HSEsol predicts that a two-dimensional structure of BrGe₂P has an electron affinity of 4.12 eV.
PBE gives a sheet of Bi2ScSbTe6 (remark: doubtful) an electron affinity of 4.06 eV.
HSE06 predicts that a sheet of Sc2Se2Te (remark: doubtful) has an electron affinity of 4.55 eV.
PBEsol predicts that a two-dimensional structure of Ge₂SSe (remark: doubtful: it relaxed to a cell whose proportions differ from the given one's by over 8%) has an electron affinity of 3.39 eV.
PBE predicts that a two-dimensional structure of SnSe₂ (tin selenide) has an electron affinity of 5.27 eV.
WC predicts that a two-dimensional structure of MgBi₂Se₄ (magnesium bismuth selenide) (keeping the MgIn₂Se₄ lattice) has an electron affinity of 4.53 eV.
r2SCAN+rVV10 predicts that a two-dimensional structure of Ge₂Sc₂Se₅ (biaxial in-plane strain ε = +2%) has an electron affinity of 5.04 eV.
LDA predicts that a two-dimensional structure of CdI₂ (cadmium iodide) (biaxial in-plane strain ε = -1%) has an electron affinity of 3.97 eV.
PBEsol predicts that a two-dimensional structure of GeSnTe₂ (remark: doubtful) has an electron affinity of 3.30 eV.
SCAN predicts that a two-dimensional structure of GeSSe₇Sn₃ (biaxial in-plane strain ε = -1%) (remark: doubtful) has an electron affinity of 5.39 eV.
revPBE+D3(BJ) gives a sheet of Bi3SbTe6 (+2.4% uniaxial strain along a shortest lattice vector) an electron affinity of 4.33 eV.
PBE0@PBE predicts that a two-dimensional structure of SnZnS₂ (tin zinc sulfide) (remark: doubtful) has an electron affinity of 4.09 eV.
revPBE gives a two-dimensional structure of WSe₂ (tungsten selenide) an electron affinity of 3.51 eV.
r²SCAN gives a sheet of WMoS4 (+1.5% biaxial strain in its plane) an electron affinity of 4.48 eV.
LDA gives a two-dimensional structure of SSeW an electron affinity of 3.87 eV.
PBE predicts that a two-dimensional structure of PtTe₂ (platinum telluride) has an electron affinity of 4.03 eV.